According to r2SCAN with the gap of HSE06, with independent particles, LiZnTiVN₄ in Pc (gap: HSE06, wavelength: 248, period: 100, width: 30, height: 135) has a n_film(248 nm) of 2.76 and a k (film, λ = 248 nm) of 1.60.
According to r2SCAN's bands fitted to HSE06's (with spin-orbit coupling), Sr3LuBi3 in P213 (temperature: 600, bands: hse06, carriers: holes, doping: 19) has an energy gap Eg of the band structure used, at the HSE06+SOC level of 0.44 eV.
At the r2SCAN, intrinsic part, bands filled at 300 K level, BaPt₅ in P6/mmm shows a spin Hall conductivity (r2SCAN) of 358 ħ/e S/cm and an unconventional spin Hall conductivity (r²SCAN, spin polarisation along the spin flow) of 191 ħ/e S/cm.
According to Boltzmann equation in r2SCAN, LaRu₃IrSb₁₂ in R3̄ (temperature: 300) has a r2SCAN direction-averaged lattice thermal conductivity κL at 300 K of 2.04 W m⁻¹ K⁻¹, a 300 K lattice thermal conductivity (LTC) in the lowest-κ direction from r2SCAN Boltzmann transport calculations of 1.89 W m⁻¹ K⁻¹, a κph anisotropy ratio (max/min, 300 K, r2SCAN-BTE) of 1.23, a mean fractional phonon linewidth at T = 300 K from r²SCAN Boltzmann transport calculations of 1.30 % and an off-diagonal share of the lattice thermal conductivity at 300 K from r2SCAN Boltzmann transport of 9.00 %.
At the r²SCAN level, SrTa₂O₆ in Amm2 shows a ρ of 7.35 g cm⁻³, an energy relative to the most stable decomposition products of 41 meV/atom and an atomization energy per atom of 7.12 eV atom⁻¹.
According to harmonic phonons in HSE06 (as a correction to r2SCAN's), PrScO₃ in Pnma (element: O) has a 1D u_rms (O, 0 K, HSE06) of 0.0566 Å and a 1D u_rms (O, 298 K, HSE06) of 0.08 Å.
At the r²SCAN level, the (111) surface of RaHg in Cmcm shows a WF of 2.44 eV.
At the r²SCAN level, ZnBe2O3 in Cmc21 (temperature: 300) shows a c-axis κ_lat at 300 K from first-principles Boltzmann transport (r²SCAN) of 34.70 W m⁻¹ K⁻¹ and a lattice thermal conductivity enhancement on isotopic purification at 300 K (r2SCAN) of 4.0 %.